Computed values

amorphous In-Zn-O with In:Zn = 1:3, Zn atom (bonded to 4 O; to 5 O without the defect; 2.38 Å from the defect) at an O vacancy (charge 0; the missing O was bonded to 1 In and 3 Zn; nearest metals Zn at 1.7 Å, Zn at 1.9 Å, In at 2.2 Å, Zn at 2.4 Å and Zn at 3.1 Å) by r²SCAN (remark: not checked against measurements; a learned potential made the glass; it may ionize in a larger cell; with the core hole its sign may differ) => initial-state Zn 1s core-level shift (CLS) from the mean Zn binding energy in the defect-free film 0.60 eV, Zn 1s binding energy shift without final-state effects, relative to the same atom in the absence of the defect 0.38 eV
atomic C adsorbate/CoSi2(110) (mixed Co/Si termination) by rev-vdW-DF2 (remark: this method missed its lab check) => E_f (vs. CH4(g), H2(g)) 2.22 eV
skutterudite LaOs4As12, r2SCAN-relaxed structure by HSE06 + Boltzmann transport with a constant mean free path (remark: not checked against measurements) => transverse orbital magnetoresistance ratio averaged over three axes for field times mean free path of 100 T nm 1.6 %, transverse orbital magnetoresistance ratio averaged over three axes for field times mean free path of 1000 T nm 33 %, longitudinal orbital MR ratio [ρ(B) − ρ(0)]/ρ(0) at Bℓ = 100 T nm, three-axis mean 0.70 %, longitudinal orbital MR ratio [ρ(B) − ρ(0)]/ρ(0) at Bℓ = 1000 T nm, three-axis mean 12 %
cristobalite-like GeSe2 (I-42d, No. 122), P at the Ge position by HSE => nearest-neighbour P–Se distance, charge state +1 2.22 Å, off-center distance of the P dopant, charge state +1 0.01 Å, nearest-neighbour P–Se distance, charge state -1 2.31 Å, off-center distance of the P dopant, charge state -1 0.48 Å
gaseous GeMe3(Me-amd), name: (N,N'-dimethylacetamidinato)trimethylgermane by r2SCAN-D4//ωB97X-D3(BJ) (remark: not checked against measurements) => vertical ionization energy 7.27 eV, adiabatic ionisation potential (AIP) 6.97 eV
gas-phase reaction ZrCl3(OiPr) → ZrHCl3 + Me2CO by r2SCAN-D4//PBE0-D3(BJ) (remark: not checked against measurements) => molar enthalpy of reaction, Δ_rH_m, at 298 K 260.5 kJ mol⁻¹
4H-SiC, pair made of P at the Si position and a vacancy on the C sublattice, 4H polytype, charge +2, spin 1/2, on the quasi-cubic site of C and the quasi-cubic site of Si, about C3v symmetry, nucleus: P with 3 C at 1.81 Å, part of the defect and with the most spin by HSE (remark: the isotropic part lacks core polarization) => A_iso(³¹P) 1039 MHz, ³¹P anisotropic hyperfine coupling constant b (A∥ = a + 2b) 148 MHz
Ir(111) surface with a 1/4 ML (2×2) oxygen overlayer in fcc hollow sites, C atom (bonded to 3 H and C) of intact adsorbed EtSH, 0.98 nm⁻² coverage by r2SCAN on r2SCAN+rVV10 geometries (remark: the hole is probably overscreened in this small cell) => net Bader charge of the core-ionized carbon atom, core-hole charge included -1.11 e, number of electrons gained by the adsorbate on core-hole formation from Bader analysis, which overestimates the charge transfer 0.44
an isolated pair of neutral Cl and Pd atoms, lowest electronic state found, relative to the separate atoms by scalar-relativistic LDA (remark: not checked against measurements) => interaction energy at a separation of 0.25 Å 8317.4 eV, interaction energy at a separation of 0.3 Å 5524.7 eV, interaction energy at a separation of 0.35 Å 3822.5 eV, interaction energy at a separation of 0.4 Å 2661.0 eV, interaction energy at a separation of 0.45 Å 1906.2 eV, interaction energy at a separation of 0.5 Å 1402.9 eV
am-In2O3, O atom (bonded to 4 In; 3.36 Å from the defect) at an O vacancy (charge +2; the missing O was bonded to 3 In; nearest metals In at 2.5 Å, In at 2.9 Å, In at 3.2 Å, In at 3.6 Å and In at 3.8 Å) by r²SCAN (remark: not checked against measurements; a learned potential made the glass; includes a lasting rearrangement of the glass; without the cell's charged background, about 0.2 eV higher per unit of positive charge; with the core hole its sign may differ) => initial-state O 1s core-level shift (CLS) from the mean O binding energy in the defect-free film 0.67 eV, O 1s binding energy shift without final-state effects, relative to the same atom in the absence of the defect -0.04 eV
HF on the clean W-terminated WC(0001) surface, adsorbed without dissociation, 1.14/nm² by r2SCAN+rVV10 (remark: this method missed its lab check) => adsorption energy E_ads (negative = exothermic) -0.44 eV
cubic C (Fd-3m, No. 227), Ru at a substitutional site, global-minimum configuration found for each charge state by r²SCAN => min eig(Pij), elastic dipole tensor, q = +1, EF − E_VBM = 0 (positive for expansion) 33.1 eV, P2 (principal elastic dipole components ordered P1 ≤ P2 ≤ P3, positive = expansive), q = +1, EF = E_VBM 33.1 eV, maximum principal elastic dipole, charge +1, EF − E_VBM = 0 (positive for expansion) 40.4 eV
methylated amorphous SiO2 (a model of SiOCH), with 2.8 Si-CH3 and 1.4 OH per nm², reaction O-H* + Ru(tmm)(CO)3 → O-Ru(CO)3(tmm·H)* (Ru(tmm)(CO)3 = tricarbonyl(trimethylenemethane)ruthenium) at a full inhibitor layer of (dimethylamino)dimethyl(3,3,3-trifluoropropyl)silane (bound by SiMe2(C2H4CF3)(NMe2) + H* → SiC5H10F3* + C2H7N; 0.7 per nm²), 1.45 nm² cell by rev-vdW-DF2//r2SCAN+rVV10 (remark: not checked against measurements; an unconfirmed saddle; one patch of a glass that a learned potential made; the slab may have a lower form) => ETS relative to the separated reactants 1.59 eV, barrier height measured from the adsorbed state 2.12 eV, ΔETS, inhibited minus uninhibited surface, each at its best site 1.12 eV
CHNH2* → NH2* + CH* on TiSi2(021) (C49, Si-term., a < c < b) by harmonic transition-state theory on r2SCAN+rVV10//rev-vdW-DF2 (remark: the same calculation in rev-vdW-DF2 missed its lab check on barriers) => log10(kf/s⁻¹) at 200 °C 1.6, log10(kf/s⁻¹) at 300 °C 3.7, log10(kf/s⁻¹) at 400 °C 5.1, log10(k_rev/s⁻¹) at 300 °C, per site at unit coverages -13.3
the second intermediate in the aqueous cleavage of the Ge-Ge bond of Ge(GeH3)(OH)2-GeH3 (a cluster model of germanium) by water (helped by NH3), 3 further explicit waters, etchant at 1 mol/L, associative path; at this point: with the bond broken and a new group on the center by B3LYP-D4/C-PCM => length of the Ge–Ge bond to the leaving group 4.246 Å
InGaZnO4 (amorphous, quench rate = 3 K/ps), O atom (bonded to 2 In and 2 Zn; 3.77 Å from the defect) at interstitial H (charge -1; as a hydroxyl; nearest metals Ga at 2.2 Å, In at 2.5 Å, Zn at 2.6 Å, Ga at 2.7 Å and Ga at 2.8 Å) by r²SCAN (remark: such values missed their lab check; a learned potential made the glass; it may ionize in a larger cell; metals trap two of the electrons, and in HSE06 such forms are almost never as stable as charge +1; includes a lasting rearrangement of the glass; the sign means little, as η is near 1) => ¹⁷O quadrupole coupling constant (C_Q) -2.85 MHz, asymmetry parameter of the nuclear quadrupole interaction 0.92
Ga2Se3 (monolayer, structure type α-In2Se3), εxx = εyy = +4%, geometry optimized from a polar structure, bottom metal CN = 4, top metal CN = 6 by r²SCAN (remark: not checked against measurements; another form is lower than the polar one) => VBM relative to the vacuum level above -6.620 eV, CBM energy referenced to the top-surface vacuum level -5.509 eV
T-phase (P4mm) BaTiO3 (001) layer between two grounded Cr (001) contacts, 17 cation layers, TiO2-terminated, bcc Cr strained to match the film, abrupt interfaces, single domain by PBEsol on r2SCAN+rVV10 geometries (remark: not checked against measurements; sensitive to spin; carriers spilled into the film in r2SCAN+rVV10, so barriers and fields reflect a pinned band edge, not the interface) => out-of-plane electric field in the film (negative when opposite to the polarization) -1.8 MV/cm
bare TiN(100), reaction Ru(tmm)(CO)3 → Ru(tmm)(CO)2* + CO* (Ru(tmm)(CO)3 = tricarbonyl(trimethylenemethane)ruthenium) at a full inhibitor layer of acetic acid (bound by AcOH → C2H3O2* + ½ H2; 5.6 per nm²), less one molecule per cell,, 1.78 nm² cell, gas at 10 Pa by transition-state theory on rev-vdW-DF2//r2SCAN+rVV10 (remark: not checked against measurements; no saddle was found; the product can fall back, so it assumes a further step that takes 1 s; the products lie above the transition state; with estimated vibrations) => base-10 logarithm of the per-site net rate in s⁻¹ at 150 °C, assuming no competing reactions -15.2, base-10 logarithm of the per-site net rate in s⁻¹ at 250 °C, assuming no competing reactions -14.9, base-10 logarithm of the per-site net rate in s⁻¹ at 350 °C, assuming no competing reactions -14.7
dissociation of SiH2I2* into SiHI2* and H* on Si-terminated hexagonal MoSi2(10-11) by r2SCAN+rVV10//rev-vdW-DF2 (remark: not checked against measurements; the surface itself rearranges; an adsorbate has partly split) => reaction energy at infinite separation of the adsorbed species -1.42 eV
gaseous ZrF4(OH2) by PBE0-D3(BJ) => shortest Zr-F distance, centre to ligand 1.898 Å, longest center-to-ligand Zr-F distance 1.918 Å, Zr-O internuclear separation (center-ligand) 2.394 Å, IAO charge on the central Zr 1.94 e, Q_Bader of the central Zr 2.80 e
single gas-phase pair of neutral Se and Kr atoms, lowest electronic state found, relative to the separated-atom limit by scalar-relativistic ωB97M-V (remark: not checked against measurements) => interaction energy at a separation of 2.2 Å 1.498 eV, interaction energy at a separation of 2.4 Å 1.052 eV, interaction energy at a separation of 2.6 Å 0.750 eV, interaction energy at a separation of 2.8 Å 0.353 eV, interaction energy at a separation of 3 Å 0.149 eV, interaction energy at a separation of 3.25 Å 0.033 eV
6-atom Ru cluster on the bare α-Al2O3(0001) surface, unreacted on the surface by rev-vdW-DF2 (remark: the same calculation in r2SCAN+rVV10 missed its lab check; the flat form isn't level) => energy of the heaped or upright form less the flat-lying form 0.31 eV
fluorinated monoclinic ZrO2(-111), with 18.0 F per nm², reaction ZrCl3* + F* + HCl(g) → ZrCl4* + HF(g) at a top Zr atom (originally bonded to already come out onto the surface, 6.4 Å from its site, and has 6 F), in a rebuilt form of the surface, 1.33 nm² cell by r2SCAN+rVV10 (remark: not checked against measurements; a state may be metastable; the surface has many rebuilt forms, and lower ones may exist; the surface is metastable, as it has a lower form) => reaction energy of the ligand's uptake 0.50 eV